Compound & Space group & Case & Theory & Energy of formation [eV/atom] \\
\hline
BaMgSi & P4/nmm & - & optB86b-vdW & -0.5 \\
Rh$_{2}$Ga$_{3}$As$_{4}$ & P$\bar{4}$m2 & non-spin-polarized & r2SCAN+rVV10 & -0.3 \\